| Crystal | Space group | System | Method | Remark | Result |
|---|---|---|---|---|---|
| Ti4CuAgAl6 | C2/m | - | HSE06 | - | DOS near E_F (about ±0.4 eV) 0.338 states/eV per atom; G_VRH 79.41 GPa; polycrystalline Young's modulus (Hill) 194.9 GPa; maximum zone-centre phonon frequency ω_max of the modelled cell 362.1 cm^-1; Poisson's ratio from the Hill-averaged bulk and shear moduli 0.227; polycrystalline longitudinal sound velocity 6.952 km/s |
| Pt3Mg | Cmmm | - | rev-vdW-DF2 | - | incompressibility 201 GPa |
| Hf2SnSe6 | P-3m1 | +1.5% biaxial (0001) strain at constant perpendicular cell length | LDA | - | calculated minimum vertical band gap 0.936 eV |
| Nb3Ge2Sn | P3m1 | - | PBEsol | - | ΔH_f 0.41 eV atom⁻¹ |
| chalcopyrite MgSiP2 | I-42d | - | PET-OMAD-S (machine-learned potential) | without LO-TO splitting | highest phonon wavenumber at q = 0 (without LO–TO splitting) 477 cm^-1 |
| K2PdS2 | Cmc21 | - | r2SCAN | - | volumetric mass density 3.317 g cm⁻³; mean nearest-neighbour (NN) spacing 2.700 angstrom; unit-cell edge length a 3.625 angstrom; b 11.57 angstrom; c 11.88 angstrom; average distance d_avg from Pd to the 4 nearest atoms 2.383 angstrom |
| Ti6N | P-31m | - | PET-MAD-S 1.6 (machine-learned potential) | - | ΔH_f -0.61 eV atom⁻¹ |
| Cu3InAl2 | P4/mmm | - | HSE06 | without LO-TO splitting | highest phonon wavenumber at q = 0 (without LO–TO splitting) 285 cm^-1 |
| BeSeO4 | I-4 | - | r2SCAN | doubtful | hole effective mass (harmonic mean over directions) 2.683 mₑ |
| YNiLiSi2 | I-4m2 | - | PBEsol | - | ΔH_f -0.71 eV atom⁻¹ |
| VMnAl | I4mm | - | r2SCAN | - | lowest zone-centre optic mode frequency (negative when imaginary) 231.5 cm^-1 |
| Hf2ZrSnSe6S2 | C2 | - | vdW-DF | doubtful: it includes the strain energy of another functional's geometry | ΔH_f -1.16 eV atom⁻¹ |